DFT results

Ta₆PdAu intermetallic [P4/mmm] by EAM (force field) -> compression modulus 181 GPa
Pd3Bi [I4/mmm] by PET-OMat-S (machine-learned potential) -> compression modulus 121 GPa
Al₇N₃Sb₂As₂ [P1] by SevenNet-l3i5 (machine-learned potential) -> compression modulus 86 GPa
MgIrZn2O6 [R3] by MACE-MPA-0 (machine-learned potential) -> compression modulus 138 GPa
strontium oxide SrO [P6₃/mmc] by MACE-MPA-0 (machine-learned potential) -> compression modulus 67 GPa [measured: SrO (NaCl type, Fm-3m): bulk modulus = 91 GPa (mean cation polyhedral modulus, equals crystal's by symmetry)]
lanthanum platinum arsenide LaPtAs [I4₁md] by MACE-MPA-0 (machine-learned potential) -> compression modulus 97 GPa
Fe₂Pt₅Ni₃ intermetallic [C2/m] by MACE-MPA-0 (machine-learned potential) -> compression modulus 224 GPa
manganese platinum sulfide MnPtS₂ [R3̄m] by PET-OMat-S (machine-learned potential) -> compression modulus 96 GPa